GGA-PBEsol predicts that MnCaBaO4 (space group I4mm) (+0.5% [001] uniaxial strain) has a largest spin moment on one atom of 2.363 μB, an energy relative to the unstrained cell of 0.099 meV/atom and a uniaxial stress, positive in tension of 0.477 GPa.